Within r²SCAN+rVV10, (0001)-oriented wurtzite Al0.67Sc0.33N between shorted (111)-oriented platinum electrodes (8 cation planes thick, ordered alloy with zigzag chains of the rarer cation, fcc Pt strained to fit the film, abrupt single-domain model, with Sc in place of all the outermost cations at its top interface, polarized toward the top interface, at the interface that the polarization points away from) (remark: not checked against measurements) is found to have an areal density of contacts from the film's N to the electrode's Pt of 10.9 per nm², a shortest length of contacts from the film's N to the electrode's Pt of 2.09 Å, a mean length of contacts from the film's N to the electrode's Pt of 2.11 Å, an areal density of contacts from the film's Sc to the electrode's Pt of 14.5 per nm², a shortest length of contacts from the film's Sc to the electrode's Pt of 2.68 Å and a mean length of contacts from the film's Sc to the electrode's Pt of 3.33 Å.